We ran HSE06 + transition-state theory with r²SCAN prefactors on interstitial H in amorphous Ga-Zn-O with an Ga/Zn atomic ratio of 5/1 (174-atom supercell, sample 7) (remark: a learned potential made the glass; the activation energy is too high, to judge by measurements) and found that its log D (base 10, D in cm²/s) for the +1 charge state at 100 °C is -16.9, its log D (base 10, D in cm²/s) for the +1 charge state at 200 °C is -13.6, its log D (base 10, D in cm²/s) for the +1 charge state at 300 °C is -11.5 and its log D (base 10, D in cm²/s) for the +1 charge state at 400 °C is -10.0.
We ran HISS + transition-state theory with r²SCAN prefactors on oxygen vacancy, low-density amorphous InGaZnO4, 5.24 g/cc (168-atom supercell, sample 2) (remark: a learned potential made the glass; not checked against measurements) and found that its trap-limited defect diffusivity at 100 °C as log10(D in cm²/s), E_F at the CBM, trapping in charge state 0 is -32.7, its trap-limited defect diffusivity at 200 °C as log10(D in cm²/s), E_F at the CBM, trapping in charge state 0 is -25.9, its trap-limited defect diffusivity at 300 °C as log10(D in cm²/s), E_F at the CBM, trapping in charge state 0 is -21.6 and its trap-limited defect diffusivity at 400 °C as log10(D in cm²/s), E_F at the CBM, trapping in charge state 0 is -18.5.
When interstitial H in amorphous In-Zn-O with an In/Zn atomic ratio of 1/5 (averaged over samples) is calculated with HSE06 + transition-state theory with r²SCAN prefactors (remark: a learned potential made the glass; the activation energy is too high, to judge by measurements), the trap-limited defect diffusivity at 100 °C as log10(D in cm²/s), E_F at the CBM, trapping in charge state -1 is -16.7, the trap-limited defect diffusivity at 200 °C as log10(D in cm²/s), E_F at the CBM, trapping in charge state -1 is -13.5, the trap-limited defect diffusivity at 300 °C as log10(D in cm²/s), E_F at the CBM, trapping in charge state -1 is -11.4 and the trap-limited defect diffusivity at 400 °C as log10(D in cm²/s), E_F at the CBM, trapping in charge state -1 is -10.0.
We ran DD-PBE0 + transition-state theory with r²SCAN prefactors on amorphous indium gallium zinc oxide (In:Ga:Zn = 5:1:6 in atomic ratio) with interstitial hydrogen (162-atom supercell, sample 1) (remark: a learned potential made the glass; the activation energy is too high, to judge by measurements) and found that its log D (base 10, D in cm²/s) for the +1 charge state at 100 °C is -16.1, its log D (base 10, D in cm²/s) for the +1 charge state at 200 °C is -12.9, its log D (base 10, D in cm²/s) for the +1 charge state at 300 °C is -10.9 and its log D (base 10, D in cm²/s) for the +1 charge state at 400 °C is -9.4.
We ran r²SCAN + transition-state theory on an O vacancy in amorphous In-Ga oxide (In:Ga = 1:5) (180-atom sample no. 6) (remark: a learned potential made the glass; not checked against measurements; corrected for the glass's own relaxation) and found that its trap-limited defect diffusivity at 100 °C as log10(D in cm²/s), E_F at the CBM, trapping in charge state 0 is -27.4, its trap-limited defect diffusivity at 200 °C as log10(D in cm²/s), E_F at the CBM, trapping in charge state 0 is -21.8, its trap-limited defect diffusivity at 300 °C as log10(D in cm²/s), E_F at the CBM, trapping in charge state 0 is -18.2 and its trap-limited defect diffusivity at 400 °C as log10(D in cm²/s), E_F at the CBM, trapping in charge state 0 is -15.7.
When O-site vacancy in amorphous quaternary In–Ga–Zn–O, In:Ga:Zn = 4:1:1 (174-atom supercell, sample 4) is calculated with HISS + transition-state theory with r²SCAN prefactors (remark: a learned potential made the glass; not checked against measurements; the highest saddle's energy is only estimated; corrected for the glass's own relaxation), the log D (base 10, D in cm²/s) for the +2 charge state at 100 °C is -26.5, the log D (base 10, D in cm²/s) for the +2 charge state at 200 °C is -21.0, the log D (base 10, D in cm²/s) for the +2 charge state at 300 °C is -17.4 and the log D (base 10, D in cm²/s) for the +2 charge state at 400 °C is -14.8.
We ran HSE06 (relaxed in HSE06) + transition-state theory with r²SCAN prefactors on amorphous indium gallium zinc oxide (In:Ga:Zn = 1:3:6 in atomic ratio) with interstitial hydrogen (154-atom supercell, sample 7) (remark: a learned potential made the glass; the activation energy is too high, to judge by measurements) and found that its trap-limited defect diffusivity at 100 °C as log10(D in cm²/s), E_F at the CBM, trapping in charge state -1 is -16.7, its trap-limited defect diffusivity at 200 °C as log10(D in cm²/s), E_F at the CBM, trapping in charge state -1 is -13.5, its trap-limited defect diffusivity at 300 °C as log10(D in cm²/s), E_F at the CBM, trapping in charge state -1 is -11.3 and its trap-limited defect diffusivity at 400 °C as log10(D in cm²/s), E_F at the CBM, trapping in charge state -1 is -9.8.
When an O vacancy in amorphous In-Ga-Zn oxide (In:Ga:Zn = 2:1:3) (162-atom sample no. 2) is calculated with DD-PBE0 + transition-state theory with r²SCAN prefactors (remark: a learned potential made the glass; not checked against measurements; corrected for the glass's own relaxation), the trap-limited defect diffusivity at 300 °C as log10(D in cm²/s), E_F at the CBM, trapping in charge state 0 is -8.5.
We ran r²SCAN + transition-state theory on O-site vacancy in amorphous quaternary In–Ga–Zn–O, In:Ga:Zn = 4:2:3 (168-atom supercell, sample 3) (remark: a learned potential made the glass; not checked against measurements; corrected for the glass's own relaxation) and found that its trap-limited defect diffusivity at 100 °C as log10(D in cm²/s), E_F at the CBM, trapping in charge state 0 is -19.7, its trap-limited defect diffusivity at 200 °C as log10(D in cm²/s), E_F at the CBM, trapping in charge state 0 is -15.5, its trap-limited defect diffusivity at 300 °C as log10(D in cm²/s), E_F at the CBM, trapping in charge state 0 is -12.8 and its trap-limited defect diffusivity at 400 °C as log10(D in cm²/s), E_F at the CBM, trapping in charge state 0 is -11.0.
We ran HSE06 (relaxed in HSE06) + transition-state theory with r²SCAN prefactors on O-site vacancy in amorphous quaternary In–Ga–Zn–O, In:Ga:Zn = 1:3:2 (168-atom supercell, sample 3) (remark: a learned potential made the glass; not checked against measurements) and found that its log D (base 10, D in cm²/s) for the +2 charge state at 100 °C is -19.6, its log D (base 10, D in cm²/s) for the +2 charge state at 200 °C is -15.8, its log D (base 10, D in cm²/s) for the +2 charge state at 300 °C is -13.4 and its log D (base 10, D in cm²/s) for the +2 charge state at 400 °C is -11.8.
When O vacancy in amorphous In–Zn–O with a cation ratio In:Zn of 5:1 (174-atom supercell, sample 3) is calculated with DD-PBE0 + transition-state theory with r²SCAN prefactors (remark: a learned potential made the glass; not checked against measurements; corrected for the glass's own relaxation), the log D (base 10, D in cm²/s) for the +2 charge state at 100 °C is -19.0, the log D (base 10, D in cm²/s) for the +2 charge state at 200 °C is -15.0, the log D (base 10, D in cm²/s) for the +2 charge state at 300 °C is -12.5 and the log D (base 10, D in cm²/s) for the +2 charge state at 400 °C is -10.7.
We ran HSE06 (relaxed in HSE06) + transition-state theory with r²SCAN prefactors on amorphous indium gallium zinc oxide (In:Ga:Zn = 2:1:2 in atomic ratio) with interstitial hydrogen (161-atom supercell, sample 5) (remark: a learned potential made the glass; the activation energy is too high, to judge by measurements) and found that its log D (base 10, D in cm²/s) for the +1 charge state at 100 °C is -19.9, its log D (base 10, D in cm²/s) for the +1 charge state at 200 °C is -16.0, its log D (base 10, D in cm²/s) for the +1 charge state at 300 °C is -13.5 and its log D (base 10, D in cm²/s) for the +1 charge state at 400 °C is -11.6.
When a-In2O3 with interstitial H (180-atom supercell, sample 7) is calculated with HSE06 + transition-state theory with r²SCAN prefactors (remark: a learned potential made the glass; the activation energy is too high, to judge by measurements), the log D (base 10, D in cm²/s) for the +1 charge state at 100 °C is -18.2, the log D (base 10, D in cm²/s) for the +1 charge state at 200 °C is -14.6, the log D (base 10, D in cm²/s) for the +1 charge state at 300 °C is -12.3 and the log D (base 10, D in cm²/s) for the +1 charge state at 400 °C is -10.8.
When an O vacancy in amorphous In-Ga-Zn oxide (In:Ga:Zn = 5:1:3) (168-atom sample no. 4) is calculated with DD-PBE0 + transition-state theory with r²SCAN prefactors (remark: a learned potential made the glass; not checked against measurements; corrected for the glass's own relaxation), the log D (base 10, D in cm²/s) for the +2 charge state at 100 °C is -24.6, the log D (base 10, D in cm²/s) for the +2 charge state at 200 °C is -19.6, the log D (base 10, D in cm²/s) for the +2 charge state at 300 °C is -16.4 and the log D (base 10, D in cm²/s) for the +2 charge state at 400 °C is -14.2.
We ran HSE06 (relaxed in HSE06) + transition-state theory with r²SCAN prefactors on O-site vacancy in amorphous quaternary In–Ga–Zn–O, In:Ga:Zn = 2:1:1 (171-atom supercell, sample 1) (remark: a learned potential made the glass; not checked against measurements; corrected for the glass's own relaxation) and found that its log D (base 10, D in cm²/s) for the +2 charge state at 100 °C is -19.9, its log D (base 10, D in cm²/s) for the +2 charge state at 200 °C is -15.8, its log D (base 10, D in cm²/s) for the +2 charge state at 300 °C is -13.1 and its log D (base 10, D in cm²/s) for the +2 charge state at 400 °C is -11.3.
We ran HSE06 + transition-state theory with r²SCAN prefactors on O-site vacancy in amorphous quaternary In–Ga–Zn–O, In:Ga:Zn = 10:1:1 (177-atom supercell, sample 1) (remark: a learned potential made the glass; not checked against measurements) and found that its log D (base 10, D in cm²/s) for the +2 charge state at 100 °C is -18.9, its log D (base 10, D in cm²/s) for the +2 charge state at 200 °C is -15.1, its log D (base 10, D in cm²/s) for the +2 charge state at 300 °C is -12.6 and its log D (base 10, D in cm²/s) for the +2 charge state at 400 °C is -10.9.
We ran r²SCAN + transition-state theory on O vacancy in amorphous Ga–Zn–O with a cation ratio Ga:Zn of 1:1 (averaged over samples) (remark: a learned potential made the glass; not checked against measurements) and found that its log D (base 10, D in cm²/s) for the +2 charge state at 100 °C is -24.0, its log D (base 10, D in cm²/s) for the +2 charge state at 200 °C is -19.2, its log D (base 10, D in cm²/s) for the +2 charge state at 300 °C is -16.1 and its log D (base 10, D in cm²/s) for the +2 charge state at 400 °C is -13.9.
When interstitial H in amorphous In-Ga-O with an In/Ga atomic ratio of 1/2 (averaged over samples) is calculated with HSE06 + transition-state theory with r²SCAN prefactors (remark: a learned potential made the glass; the activation energy is too high, to judge by measurements), the trap-limited defect diffusivity at 100 °C as log10(D in cm²/s), E_F at the CBM, trapping in charge state -1 is -19.5, the trap-limited defect diffusivity at 200 °C as log10(D in cm²/s), E_F at the CBM, trapping in charge state -1 is -15.6, the trap-limited defect diffusivity at 300 °C as log10(D in cm²/s), E_F at the CBM, trapping in charge state -1 is -13.1 and the trap-limited defect diffusivity at 400 °C as log10(D in cm²/s), E_F at the CBM, trapping in charge state -1 is -11.4.
We ran HSE06 (relaxed in HSE06) + transition-state theory with r²SCAN prefactors on amorphous indium gallium zinc oxide (In:Ga:Zn = 1:4:1 in atomic ratio) with interstitial hydrogen (174-atom supercell, sample 5) (remark: a learned potential made the glass; the activation energy is too high, to judge by measurements) and found that its log D (base 10, D in cm²/s) for the +1 charge state at 100 °C is -21.7, its log D (base 10, D in cm²/s) for the +1 charge state at 200 °C is -17.2, its log D (base 10, D in cm²/s) for the +1 charge state at 300 °C is -14.3 and its log D (base 10, D in cm²/s) for the +1 charge state at 400 °C is -12.3.
When O vacancy in amorphous In–Ga–O with a cation ratio In:Ga of 1:1 (180-atom supercell, sample 6) is calculated with HSE06 + transition-state theory with r²SCAN prefactors (remark: a learned potential made the glass; not checked against measurements), the log D (base 10, D in cm²/s) for the +2 charge state at 100 °C is -19.5, the log D (base 10, D in cm²/s) for the +2 charge state at 200 °C is -15.4, the log D (base 10, D in cm²/s) for the +2 charge state at 300 °C is -12.7 and the log D (base 10, D in cm²/s) for the +2 charge state at 400 °C is -10.9.
We ran HSE06 + transition-state theory with r²SCAN prefactors on vacant O site in amorphous Ga2O3 (180-atom supercell, sample 5) (remark: a learned potential made the glass; not checked against measurements) and found that its log D (base 10, D in cm²/s) for the +2 charge state at 100 °C is -27.8, its log D (base 10, D in cm²/s) for the +2 charge state at 200 °C is -22.0, its log D (base 10, D in cm²/s) for the +2 charge state at 300 °C is -18.2 and its log D (base 10, D in cm²/s) for the +2 charge state at 400 °C is -15.5.
When interstitial H in amorphous In-Zn-O with an In/Zn atomic ratio of 1/1 (162-atom supercell, sample 4) is calculated with r²SCAN + transition-state theory (remark: a learned potential made the glass; the activation energy is too high, to judge by measurements; corrected for the glass's own relaxation), the log D (base 10, D in cm²/s) for the +1 charge state at 100 °C is -21.4, the log D (base 10, D in cm²/s) for the +1 charge state at 200 °C is -17.3, the log D (base 10, D in cm²/s) for the +1 charge state at 300 °C is -14.6 and the log D (base 10, D in cm²/s) for the +1 charge state at 400 °C is -12.7.
When O vacancy in amorphous In–Zn–O with a cation ratio In:Zn of 1:3 (averaged over samples) is calculated with HISS + transition-state theory with r²SCAN prefactors (remark: a learned potential made the glass; not checked against measurements), the trap-limited defect diffusivity at 100 °C as log10(D in cm²/s), E_F at the CBM, trapping in charge state 0 is -22.3, the trap-limited defect diffusivity at 200 °C as log10(D in cm²/s), E_F at the CBM, trapping in charge state 0 is -17.6, the trap-limited defect diffusivity at 300 °C as log10(D in cm²/s), E_F at the CBM, trapping in charge state 0 is -14.6 and the trap-limited defect diffusivity at 400 °C as log10(D in cm²/s), E_F at the CBM, trapping in charge state 0 is -12.5.
We ran HSE06 + transition-state theory with r²SCAN prefactors on O-site vacancy in amorphous quaternary In–Ga–Zn–O, In:Ga:Zn = 1:1:4 (156-atom supercell, sample 6) (remark: a learned potential made the glass; not checked against measurements; corrected for the glass's own relaxation) and found that its trap-limited defect diffusivity at 100 °C as log10(D in cm²/s), E_F at the CBM, trapping in charge state 0 is -24.9, its trap-limited defect diffusivity at 200 °C as log10(D in cm²/s), E_F at the CBM, trapping in charge state 0 is -20.0, its trap-limited defect diffusivity at 300 °C as log10(D in cm²/s), E_F at the CBM, trapping in charge state 0 is -16.8 and its trap-limited defect diffusivity at 400 °C as log10(D in cm²/s), E_F at the CBM, trapping in charge state 0 is -14.5.